Computed values

hexagonal LuHfN in P-6m2 | HSE06 hybrid DFT | elastic stiffness constant C$_{33}$ 250.4 GPa | elastic stiffness constant C$_{44}$ 63.47 GPa | ν (Hill average) 0.220 | longitudinal wave velocity of the polycrystalline aggregate 4.529 km s⁻¹ | polycrystalline shear wave velocity 2.712 km s⁻¹ | elastic Debye temperature θ$_D$ 348.8 K
hexagonal CdV$_4$GaC$_2$ in P-6m2 | DFT (PBEsol) | elastic stiffness constant C$_{33}$ 293.0 GPa | elastic stiffness constant C$_{44}$ 108.3 GPa | ν (Hill average) 0.228 | longitudinal wave velocity of the polycrystalline aggregate 6.871 km s⁻¹ | polycrystalline shear wave velocity 4.077 km s⁻¹ | elastic Debye temperature θ$_D$ 583.5 K
tetragonal Ba$_2$Zn in I4/mcm | HSE06 hybrid DFT | elastic stiffness constant C$_{33}$ 28.60 GPa | elastic stiffness constant C$_{44}$ 1.55 GPa | ν (Hill average) 0.341 | longitudinal wave velocity of the polycrystalline aggregate 2.179 km s⁻¹ | polycrystalline shear wave velocity 1.071 km s⁻¹ | elastic Debye temperature θ$_D$ 100.4 K
hexagonal MoWSe$_2$Te$_2$ in P-6m2 | r2SCAN+rVV10 | elastic stiffness constant C$_{33}$ 46.35 GPa | elastic stiffness constant C$_{44}$ 17.01 GPa | ν (Hill average) 0.202